- reaction Ru(hfac)2(CO)2* → Ru(hfac)(CO)2* + hfac* on Ru(0001) precovered with 3.8 NH per nm², 1.59 nm² cell, hfac: hexafluoroacetylacetonate: harmonic transition-state theory on optB88-vdW//rev-vdW-DF2 (remark: the same calculation in rev-vdW-DF2 missed its lab check on clean surfaces' barriers; DFT didn't follow the whole path; may be too fast, as any rise to the separated fragments isn't counted) log10 of the forward rate constant in s⁻¹ (200 °C) 6.5, log10 of the forward rate constant in s⁻¹ (300 °C) 7.9, log10 of the forward rate constant in s⁻¹ (400 °C) 8.8
- solid Mn(C3HF4)(CO)5 (C3HF4 has SMILES FC(F)=[C-]C(F)F), molecular solid, space group: P21/c, formula units per primitive cell: 4: r²SCAN+rVV10//rev-vdW-DF2 (remark: the same calculation in rev-vdW-DF2 missed its lab check on differences between like compounds; melting and decomposition are ignored) log10 of the vapor pressure in Pa (-50 °C) -4.6, log10 of the vapor pressure in Pa (0 °C) -0.6, log10 of the vapor pressure in Pa (25 °C) 0.9, log10 of the vapor pressure in Pa (50 °C) 2.2, sublimation temperature at a vapor pressure of 1 Torr 321 K
- (0001)-oriented hexagonal La$_{2}$O$_{3}$ with a hydroxylated surface (OH coverage: 10.0 nm⁻²), band of the O-H stretch of hydrogen-bonded OH bonded to two La (one mode per cell) at the reacting site before the step O-H* + MoO2Cl2 → O-MoO2Cl* + HCl, A$_{cell}$ = 1.2 nm²: PBEsol (remark: such values missed their lab check in r2SCAN+rVV10; one of several forms of this termination) harmonic wavenumber 3478 cm-1
- amorphous mixed oxide of indium, gallium and zinc in the atomic proportions 1:2:1, O atom (bonded to 3 Ga at 1.85 to 2.05 Å), pristine, quenched model 8: HSE06 on r²SCAN geometries (remark: such values missed their lab check; a learned potential made the glass) quadrupole coupling C_Q of ¹⁷O 6.11 MHz